Compound & Symmetry & Case & Functional & Remark & Result \\
\hline
scission of surface-bound CHNH into surface-bound CH and NH on Co(0001) & - & - & rev-vdW-DF2 & this method missed its lab check; the saddle has no imaginary mode on a rigid slab & E$_a$ from the adsorbed reactant 0.80 eV \\
(0001)-oriented wurtzite Al$_{0.67}$Sc$_{0.33}$N between short-circuited nitrogen-terminated TaN(111) electrodes & - & 8 cation planes in the film, cation-ordered with zigzag chains of the minority species, lattice mismatch taken up by straining the rock-salt TaN, sharp-interface monodomain model & r2SCAN+rVV10 & not checked against measurements & bulk value of the average out-of-plane cation–anion polar shift 0.50 Å \\
hydroxylated monoclinic ZrO2(-111), with 4.5 bridging OH per nm² & - & reaction MoCl5 → MoCl4* + Cl* at a full inhibitor layer of acetic acid (bound by AcOH + OH* → C2H3O2* + H2O; 4.5 per nm²), less one molecule per cell,, 1.33 nm² cell, gas at 10 Pa & transition-state theory on HSE06-D3(BJ)//r2SCAN+rVV10 & not checked against measurements; a higher saddle may lie on the way; an unconfirmed saddle; the product can fall back, so it assumes a further step that takes 1 s; with estimated vibrations & log10 of the net turnover frequency in s⁻¹ at 250 °C, neglecting competing reactions -4.9; log10 of the net turnover frequency in s⁻¹ at 400 °C, neglecting competing reactions -6.9; log10 of the net turnover frequency in s⁻¹ at 550 °C, neglecting competing reactions -8.2 \\
Mg-doped orthorhombic Pbcn Hf$_{0.5}$Zr$_{0.5}$O$_2$ with 3.12% of cation sites doped and charge-compensating O vacancies on 1.56% of O sites & - & zero stress, one Zr$_{16}$Hf$_{15}$MgO$_{63}$ special quasirandom structure (SQS) & r2SCAN+rVV10 & - & Q$_{Bader}$(Mg), mean 1.76 e; Q$_{Bader}$(Hf), mean 2.73 e; Q$_{Bader}$(Zr), mean 2.70 e; Q$_{Bader}$(O), mean -1.36 e \\
gas-phase dissociation WEtF5 → WF5 + C2H5 & - & - & PBE0-D3(BJ)//ωB97X-D3(BJ) & not checked against measurements & bond dissociation energy at 0 K 1.91 eV \\
gas-phase ion-pair formation e⁻ + IrMe(CO)4 → IrMe(CO)3⁻ + CO⁺ + e⁻ & - & - & r2SCAN-D4//ωB97X-D3(BJ) & not checked against measurements & 0 K thermochemical threshold energy 13.50 eV \\
the gas-phase dissociative electron attachment e⁻ + AsOF3 → AsF3 + O⁻ & - & - & CCSD(T)//ωB97X-D3(BJ) & not checked against measurements & 0 K thermochemical threshold energy 1.57 eV \\
alpha-Al$_2$O$_3$ & R$\bar{3}$c & arsenic substitutional on aluminum, lowest-energy configuration for each charge state & r2SCAN & not checked against measurements & transition level ε(0/-) measured from the VBM 5.23 eV; dε(0/-1)/dP, referenced to the VBM 22 meV/GPa; d(E$_C$ − E$_T$)/dp, 0/-1 level 28 meV/GPa \\